Computed values

Q: What does r2SCAN+rVV10//rev-vdW-DF2 give for the elementary step *SiCl2N(C(CH3)(NCH(CH3)2))(CH(CH3)2) → *SiClN(C(CH3)(NCH(CH3)2))(CH(CH3)2) + *Cl on δ-Ni2Si(100) (Ni-terminated, axes b < a < c) (remark: the same calculation in rev-vdW-DF2 missed its lab check; the barrier may be too low, as DFT didn't follow the whole path)?
A: The activation energy from the adsorbed reactant is 0.26 eV.

Task: estimate the scalar-relativistic LDA result for an isolated pair of neutral B and K atoms (lowest electronic state found, head-on collision, by centre-of-mass energy) (remark: not checked against measurements).
Answer: turning-point distance for a collision energy of 1 eV 1.738 Å, turning-point distance for a collision energy of 3 eV 1.532 Å, turning-point distance for a collision energy of 10 eV 1.225 Å, turning-point distance for a collision energy of 30 eV 0.977 Å, turning-point distance for a collision energy of 100 eV 0.726 Å and turning-point distance for a collision energy of 300 eV 0.487 Å

Task: estimate the r2SCAN-D4//ωB97X-D3(BJ) result for the gas-phase dissociation SiMe2(SiMe3) → SiMe(SiMe3) + CH3 (remark: not checked against measurements).
Answer: bond strength (BDE, 0 K) 3.04 eV

Q: What does transition-state theory on rev-vdW-DF2//r2SCAN+rVV10 give for bis(tert-butylimido)bis(dimethylamido)molybdenum adsorbed on a full inhibitor layer of trimethoxy(propyl)silane (bound by Si(nPr)(OMe)3 → SiC5H13O2* + CH2O* + ½ H2; 2.0 per nm²) on clean Mo(110) surface (surface cell area 1.54 nm²) (remark: not checked against measurements; with estimated vibrations)?
A: The log10(k_des/s⁻¹) for molecular desorption at 150 °C is 11.9.

Task: estimate the transition-state theory on RPBE//r2SCAN+rVV10 result for the etch step (*Si)2(*SiH)Si(OH) + HF(g) + HF(g) → (*Si)(*SiH)SiF(OH) + *SiH + HF(g) (HF breaking the Si-Si back bond, with a second HF as the proton's relay) on Si(100)-(2×1) with mixed OH/H termination, one OH and one H on every dimer, all OH on a common side of the row (1.18 nm² supercell) (remark: r2SCAN+rVV10 missed its lab check on barriers).
Answer: log10 of the rate constant (s⁻¹) from the adsorbed state at 25 °C -13.3, log10 of the rate constant (s⁻¹) from the adsorbed state at 250 °C -1.8 and log10 of the rate constant (s⁻¹) from the adsorbed state at 600 °C 4.4

Q: What does rev-vdW-DF2 give for Ru(CO)3 adsorbed on O-precovered Ru(0001) with 12.6 O atoms per nm² (supercell area of 1.59 nm²) (remark: this method missed its lab check on clean surfaces)?
A: The formation energy ΔEf with respect to solid ruthenium and gaseous CH4, H2O and H2 is 5.42 eV.

Task: estimate the ωB97M-V//PBE0-D3(BJ) result for the gas-phase reaction Si(OMe)4 + H2S → Si(OMe)3(SH) + MeOH (remark: not checked against measurements; the barrier from the reactants' complex may be much higher).
Answer: single-step enthalpy barrier at 298 K from separated reactants 124.7 kJ mol⁻¹, Δ‡G (one step, 298 K, 1 bar, from separated reactants) 174 kJ mol⁻¹, Δ‡G (one step, 500 K, 1 bar, from separated reactants) 206 kJ mol⁻¹ and Δ‡G (one step, 700 K, 1 bar, from separated reactants) 238 kJ mol⁻¹

Q: What does r2SCAN give for an O atom (bonded to 1 In, 1 Ga and 1 Zn; 3.18 Å from the defect) at interstitial H (charge -1; as a hydroxyl; nearest metals Zn at 2.4 Å, In at 2.6 Å, In at 3.0 Å, Ga at 3.2 Å and Ga at 3.2 Å) in low-density a-InGaZnO4 model with ρ = 5.24 g·cm⁻³ (remark: such values missed their lab check; a learned potential made the glass; metals trap two of the electrons, and in HSE06 such forms are almost never as stable as charge +1; includes a lasting rearrangement of the glass)?
A: The nuclear quadrupole coupling constant C_Q of ¹⁷O is 5.24 MHz and the electric-field-gradient (EFG) asymmetry η is 0.33.

Q: What does ωB97M(2)//PBE0-D3(BJ) give for the gas-phase reaction SiEt(OMe)3 → SiH(OMe)3 + C2H4 (remark: not checked against measurements)?
A: The single-step barrier height in enthalpy at 298 K is 350.8 kJ mol⁻¹.

Q: What does transition-state theory on r2SCAN+rVV10 give for trichloro(propyl)silane adsorbed on amorphous Al2O3 with 7.2 OH per nm² (1.11 nm² cell, gas at 10 Pa) (remark: not checked against measurements; includes a surface proton's move; one patch of a glass that a learned potential made; the slab has a lower form)?
A: The log10(θ) at adsorption-desorption equilibrium for the intact molecule, 250 °C, reactions ignored is -6.7.

Q: What does optB88-vdW//rev-vdW-DF2 give for CCHCH2CCCH2CHC* + O* → CCHCH2CCCHCHC* + OH* on Rh(211) (remark: the same calculation in rev-vdW-DF2 missed its lab check)?
A: The energy barrier measured from the isolated adsorbed reactants is 0.94 eV.

Task: estimate the r2SCAN+rVV10//rev-vdW-DF2 result for Ti(CH3)2Cp2 adsorbed on Al-terminated Al3Ti(110) (remark: the same calculation in rev-vdW-DF2 missed its lab check; some starts fell apart, so it may be short-lived).
Answer: E_ads (negative if bound) -0.68 eV and formation energy relative to Ti(s), CH4(g) and H2(g) 12.06 eV